First-principles data

- a 2-atom Fe cluster on monolayer MoTe2, lowest form found, unreacted with the surface: DFT-PBEsol (remark: the same calculation in r2SCAN+rVV10 missed its lab check; an atom lies within the surface; includes the cost of raising sunken adatoms to the surface; rests on an intact structure that is metastable against reacting with the surface) E_b = [n E_adatom/slab − E_cluster/slab − (n − 1) E_slab]/n -1.07 eV, energy cost of splitting off one atom as an isolated adatom -2.14 eV
- Re_6/hydroxylated α-Al2O3(0001) with 15.3 μ-OH per nm², lowest form found, unreacted with the surface: r2SCAN+rVV10 (remark: this method missed its lab check; rests on an intact structure that is metastable against reacting with the surface) E_b = [n E_adatom/slab − E_cluster/slab − (n − 1) E_slab]/n 3.77 eV, energy cost of splitting off one atom as an isolated adatom 6.01 eV, excess energy per atom relative to the bulk metal 3.41 eV, E_b/n relative to isolated gas-phase atoms (positive = bound) 4.55 eV, fragmentation energy into adsorbed clusters of 4 and 2 atoms 7.61 eV, fragmentation energy into adsorbed clusters of 3 and 3 atoms 8.24 eV
- Mg_5/C54-TiSi2(001) (bare), lowest form found, unreacted with the surface: RPBE (remark: the same calculation in r2SCAN+rVV10 missed its lab check; rests on an intact structure that is metastable against reacting with the surface; the thin slab distorts; the surface is metastable, as it has a lower form) E_b = [n E_adatom/slab − E_cluster/slab − (n − 1) E_slab]/n 0.47 eV, energy cost of splitting off one atom as an isolated adatom 0.57 eV, excess energy per atom relative to the bulk metal 0.16 eV, E_b/n relative to isolated gas-phase atoms (positive = bound) 1.17 eV, fragmentation energy into adsorbed clusters of 3 and 2 atoms 0.70 eV
- a 5-atom Sn cluster on α-cristobalite SiO2(101) with 2.4 OSiMe3 and 2.4 OH per nm², lowest form found, unreacted with the surface: r2SCAN+rVV10 (remark: this method missed its lab check; an atom lies within the surface; may include a change of the surface itself; includes the cost of raising sunken adatoms to the surface) E_b = [n E_adatom/slab − E_cluster/slab − (n − 1) E_slab]/n 1.90 eV, energy cost of splitting off one atom as an isolated adatom 2.61 eV
- Cu_2 cluster on the clean IrO2(110) surface, lowest form found, unreacted with the surface: r2SCAN+rVV10 (remark: this method missed its lab check; may include a change of the surface itself; the thin slab distorts) E_b = [n E_adatom/slab − E_cluster/slab − (n − 1) E_slab]/n 0.45 eV, energy cost of splitting off one atom as an isolated adatom 0.90 eV
- Re_2 cluster adsorbed on Rh(111), lowest form found, unreacted with the surface: r2SCAN+rVV10 (remark: this method missed its lab check; the slab's magnetism may be an artefact) E_b = [n E_adatom/slab − E_cluster/slab − (n − 1) E_slab]/n 0.45 eV, energy cost of splitting off one atom as an isolated adatom 0.91 eV, excess energy per atom relative to the bulk metal 2.31 eV, E_b/n relative to isolated gas-phase atoms (positive = bound) 5.65 eV
- a 2-atom Co cluster on bare InP(110), lowest form found, including any reaction with the surface: rev-vdW-DF2 (remark: the same calculation in r2SCAN+rVV10 missed its lab check; an atom lies within the surface; it reacts with the surface, and a lower structure may well be missing) E_b = [n E_adatom/slab − E_cluster/slab − (n − 1) E_slab]/n 0.39 eV
- Au_2 adsorbed on pristine CoSi2(111) with an outermost Si-Co-Si trilayer, lowest form found, unreacted with the surface: r2SCAN+rVV10 (remark: this method missed its lab check) E_b = [n E_adatom/slab − E_cluster/slab − (n − 1) E_slab]/n -0.34 eV, energy cost of splitting off one atom as an isolated adatom -0.67 eV, excess energy per atom relative to the bulk metal 0.00 eV, E_b/n relative to isolated gas-phase atoms (positive = bound) 3.82 eV
- Sn_3 on Si(111):CH3, one CH3 per outermost Si atom, lowest form found, unreacted with the surface: rev-vdW-DF2 (remark: the same calculation in r2SCAN+rVV10 missed its lab check; may include a change of the surface itself) E_b = [n E_adatom/slab − E_cluster/slab − (n − 1) E_slab]/n 1.62 eV, energy cost of splitting off one atom as an isolated adatom 2.68 eV
- Fe_3/(2×2)-O/Ru(0001) (θ_O = 0.25 ML, O at hcp sites), lowest form found, including any reaction with the surface: r2SCAN+rVV10 (remark: this method missed its lab check; it reacts with the surface, and a lower structure may well be missing; the slab's magnetism may be an artefact) E_b = [n E_adatom/slab − E_cluster/slab − (n − 1) E_slab]/n 0.95 eV, excess energy per atom relative to the bulk metal 0.25 eV, E_b/n relative to isolated gas-phase atoms (positive = bound) 4.64 eV
- Ni_2 cluster on a 1T-PtSe2 monolayer, lowest form found, unreacted with the surface: r2SCAN+rVV10 (remark: this method missed its lab check; rests on an intact structure that is metastable against reacting with the surface) E_b = [n E_adatom/slab − E_cluster/slab − (n − 1) E_slab]/n 0.02 eV, energy cost of splitting off one atom as an isolated adatom 0.05 eV, excess energy per atom relative to the bulk metal 2.11 eV, E_b/n relative to isolated gas-phase atoms (positive = bound) 2.73 eV
- Fe_5 cluster on the clean GaN(10-10) surface, lowest form found, unreacted with the surface: rev-vdW-DF2 (remark: the same calculation in r2SCAN+rVV10 missed its lab check; the intact adatom is only metastable) E_b = [n E_adatom/slab − E_cluster/slab − (n − 1) E_slab]/n 1.05 eV
- Ni cluster of 2 atoms on β-Si3N4(10-10) carrying 4.5 NH2/nm² and 4.5 NH/nm², lowest form found, unreacted with the surface: r2SCAN+rVV10 (remark: this method missed its lab check; may include a change of the surface itself; an atom lies within the surface; rests on an intact structure that is metastable against reacting with the surface) E_b = [n E_adatom/slab − E_cluster/slab − (n − 1) E_slab]/n 0.72 eV, energy cost of splitting off one atom as an isolated adatom 1.44 eV, excess energy per atom relative to the bulk metal 2.51 eV, E_b/n relative to isolated gas-phase atoms (positive = bound) 2.34 eV
- a 4-atom Pt cluster on monolayer MoSe2, lowest form found, unreacted with the surface: DFT-PBEsol (remark: the same calculation in r2SCAN+rVV10 missed its lab check) E_b = [n E_adatom/slab − E_cluster/slab − (n − 1) E_slab]/n 0.73 eV, energy cost of splitting off one atom as an isolated adatom 1.47 eV, excess energy per atom relative to the bulk metal 2.25 eV, fragmentation energy into adsorbed clusters of 2 and 2 atoms 2.76 eV
- a 4-atom Pd cluster on Ti(0001), lowest form found, unreacted with the surface: r2SCAN+rVV10 (remark: this method missed its lab check; a larger cell may hold a lower, longer shape; the slab's magnetism may be an artefact) E_b = [n E_adatom/slab − E_cluster/slab − (n − 1) E_slab]/n 0.23 eV, energy cost of splitting off one atom as an isolated adatom 0.37 eV, E_b/n relative to isolated gas-phase atoms (positive = bound) 5.22 eV, fragmentation energy into adsorbed clusters of 2 and 2 atoms 0.44 eV
- adsorbed Mg 2-mer on clean rutile-type TiO2(110), lowest form found, unreacted with the surface: rev-vdW-DF2 (remark: the same calculation in r2SCAN+rVV10 missed its lab check; depends on the slab's thickness) E_b = [n E_adatom/slab − E_cluster/slab − (n − 1) E_slab]/n 0.05 eV, energy cost of splitting off one atom as an isolated adatom 0.09 eV, excess energy per atom relative to the bulk metal -0.85 eV, E_b/n relative to isolated gas-phase atoms (positive = bound) 2.22 eV
- Sb_5 cluster adsorbed on Ir(111), lowest form found, unreacted with the surface: r2SCAN+rVV10 (remark: this method missed its lab check; the program warned about an electronic state) E_b = [n E_adatom/slab − E_cluster/slab − (n − 1) E_slab]/n -0.16 eV, energy cost of splitting off one atom as an isolated adatom -0.27 eV, E_b/n relative to isolated gas-phase atoms (positive = bound) 4.65 eV, fragmentation energy into adsorbed clusters of 3 and 2 atoms -0.48 eV
- a 3-atom Pd cluster on hydroxylated monoclinic HfO2(-111), with 2.3 terminal OH and 2.3 bridging OH per nm², lowest form found, unreacted with the surface: DFT-PBEsol (remark: the same calculation in r2SCAN+rVV10 missed its lab check) E_b = [n E_adatom/slab − E_cluster/slab − (n − 1) E_slab]/n -0.21 eV, energy cost of splitting off one atom as an isolated adatom -0.25 eV, excess energy per atom relative to the bulk metal 1.98 eV, E_b/n relative to isolated gas-phase atoms (positive = bound) 2.47 eV
- supported Mn_4 cluster on bare θ-TaN(0001), Ta-terminated, lowest form found, unreacted with the surface: r2SCAN+rVV10 (remark: this method missed its lab check; the program warned about an electronic state; the slab's magnetism may be an artefact) E_b = [n E_adatom/slab − E_cluster/slab − (n − 1) E_slab]/n 0.02 eV, energy cost of splitting off one atom as an isolated adatom -0.04 eV, E_b/n relative to isolated gas-phase atoms (positive = bound) 3.63 eV, fragmentation energy into adsorbed clusters of 2 and 2 atoms 1.28 eV
- Nb_3 cluster on the clean TiC(100) surface, lowest form found, unreacted with the surface: DFT-PBEsol (remark: the same calculation in r2SCAN+rVV10 missed its lab check; rests on an intact structure that is metastable against reacting with the surface) E_b = [n E_adatom/slab − E_cluster/slab − (n − 1) E_slab]/n 0.86 eV, energy cost of splitting off one atom as an isolated adatom 1.61 eV, excess energy per atom relative to the bulk metal 1.41 eV
- In_3 on clean β-Mo2N(001), lowest form found, unreacted with the surface: r2SCAN+rVV10 (remark: this method missed its lab check; the slab's magnetism may be an artefact) E_b = [n E_adatom/slab − E_cluster/slab − (n − 1) E_slab]/n 0.13 eV, energy cost of splitting off one atom as an isolated adatom 0.38 eV, E_b/n relative to isolated gas-phase atoms (positive = bound) 3.27 eV
- Re_5 cluster on the clean AlN(10-10) surface, lowest form found, unreacted with the surface: r2SCAN+rVV10 (remark: this method missed its lab check; a larger cell may hold a lower, longer shape) E_b = [n E_adatom/slab − E_cluster/slab − (n − 1) E_slab]/n 2.46 eV, energy cost of splitting off one atom as an isolated adatom 3.03 eV, excess energy per atom relative to the bulk metal 2.77 eV, E_b/n relative to isolated gas-phase atoms (positive = bound) 5.19 eV, fragmentation energy into adsorbed clusters of 3 and 2 atoms 2.96 eV